When CsRb2TiF7 (P4/mbm) is calculated with DFT-r2SCAN, the volume is 18.3 Å³ per atom.
When MgV4Sb2(PO4)6 (C2, monoclinic) is calculated with r2SCAN+U, the magnetic moment is 0.00 μB per atom.